Compound & Symmetry & observed & Theory & Computed band gap [eV] \\
\hline
RaSrTi2O6 & P4/mmm & - & r²SCANh & 3.03 \\
tetragonal BaBe2P2 & No. 139 & - & HSE06 & 0.82 \\
monoclinic mercurous tungstate & No. 15 & - & r²SCANh & 2.81 \\
orthorhombic BaH(OH) & No. 62 & - & DD-r²SCANH with spin-orbit coupling & 6.11 \\
orthorhombic Ba2SrTi2O7 & No. 42 & - & HSE06 & 3.82 \\
trigonal Na2VS2F & No. 164 & - & HSE06 & 1.61 \\
monoclinic AgZnGaS3 & No. 9 & - & r2SCAN & 1.59 \\
NiPtF6 & R-3 & - & r2SCAN & 2.19 \\
tetragonal CuGa5S8 & No. 111 & CuGa5S8 (amorphous): band gap 2.0 eV (film, spray-pyrolysed) & HSE06 & 2.22 \\
tetragonal CaSc2Au3 & No. 123 & - & r2SCAN & 0.00 \\
GaTa3O9 & Pmc21 & - & r²SCANh & 4.24 \\
tetragonal AcCuOS & No. 129 & - & r2SCAN & 1.96 \\
orthorhombic potassium tetrahydridozincate & No. 62 & - & HSE06 & 5.26 \\
rhombohedral ZnPdF6 & No. 148 & - & HSE06 & 3.79 \\
tetragonal ordered Mg0.25Hg0.25Cd0.5Se & No. 121 & - & r²SCAN+rVV10 & 1.11 \\
half-Heusler TiPtGe & No. 216 & - & HSE06 & 1.65 \\